Crystal & Symmetry & Case & Method & Result \\
\hline
CsGaP & Immm, No. 71 & - & HSE & computed electronic band gap 0.27 eV \\
A15 Ta3Au & Pm-3n & (221) surface & r²SCAN & vacuum work function 4.03 eV \\